EtSH adsorbed on zinc-blende ZnS(110), with one H2S for each top Zn, a third of them split into SH and H, molecular adsorbate, areal density 0.82 nm⁻² by rev-vdW-DF2//r²SCAN+rVV10 (remark: not checked against measurements; at best metastable, as a reacted form is lower in r2SCAN+rVV10) => E_slab+ads − E_slab − E_ads,free -0.36 eV